Computed values

| Compound | Case | Theory | Remark | Electronic energy of the doublet relative to the quartet [eV] |
|---|---|---|---|---|
| gaseous CoCp(NCMe)⁺ | quartet, rearranged, cation of: (acetonitrile)(cyclopentadienyl)cobalt | PBE0-D3(BJ)//ωB97X-D3(BJ) | the doublet is spin-contaminated, so the true gap may differ much | 0.51 |